Simulation summary

PtCu2Ga (space group P4/mmm) was studied in DFT-HSE06, where its E_form equals -0.41 eV per atom.